Simulation summary

At the rev-vdW-DF2 level, SrGe2IBr5 (space group Cm, No. 8) shows a cell volume per atom of 33 Å^3/atom.
At the r2SCAN+SOC level, the (110) surface of Ag2SnTe3 (space group Cmc21) (6.7 Å film) (remark: doubtful: it includes the strain energy of another functional's geometry) shows an E_surf of 0.2 J/m2.